DFT results

According to PET-OMAD-S (machine-learned potential), AgCuZnSiS4 (space group I-4) has a volume per atom of 19 Å³ per atom.

At the PET-OMat-S (machine-learned potential) level, RuSi2Al6 (space group P-62m) shows a volume per atom of 16 Å³ per atom.